Computed values

PBE0 predicts that InBa2NbO6 (P4/mmm) has a calculated smallest direct gap of 3.485 eV.

PBE+D3(BJ) predicts that trigonal In3GaSe4 (P3m1) (ε_[0001] = -0.5%, uniaxial) (remark: doubtful: the gap is so narrow that the bands may be inverted) has a mh* (harmonic average over directions) of 0.108 mₑ.

rev-vdW-DF2 predicts that molybdenite (MoS2) (P6_3/mmc) (at a pressure of 0.5 GPa) has a lattice parameter a of 3.162 Å, a calculated density of 5.018 g cm⁻³, an average nearest-neighbor distance of 2.408 Å and a mean distance between the molybdenum site and the 6 closest atoms of 2.408 Å. As measured, MoS2 (2H-MoS2 type, P63/mmc) at ambient pressure has a = 3.162 Å. As measured, MoS2 (molybdenite, P63/mmc) at ambient pressure has a density of 4.9982 g/cm³ (299 K, X-ray diffraction).

PBE+D3(BJ) predicts that trigonal Ti2VSnSe8 (P-3m1) ((0001) biaxial strain, ε = -1.2%) has a strain along the (0001) plane normal of 0.750 %.